{"formula": "HgZn2S2Se", "sg": "P3m1, No. 156", "xc": "SCAN+rVV10", "remark": "doubtful: it includes the strain energy of another functional's geometry", "ΔEf [eV per atom]": -0.61}
{"formula": "tellurium", "sg": "P212121, No. 19", "case": "(010) face, thickness t = 12.7 Å", "xc": "PBEsol", "electron affinity (EA) [eV]": 4.30, "measured": "Te (P3121): electron affinity = 4.6 eV"}
{"formula": "TaNb3Co8", "sg": "Imm2", "xc": "PBEsol", "density [g/cm³]": 10.53, "average nearest-neighbor distance [Å]": 2.472, "cell parameter a [Å]": 4.705, "unit-cell edge length b [Å]": 15.31, "length of lattice vector c [Å]": 8.151, "average nearest-neighbor distance around Ta (CN = 16) [Å]": 2.785}
{"formula": "Na3ErCl6", "sg": "P21/c, No. 14", "case": "(010) face, thickness t = 3.6 Å", "xc": "HISS", "calculated energy gap [eV]": 4.15}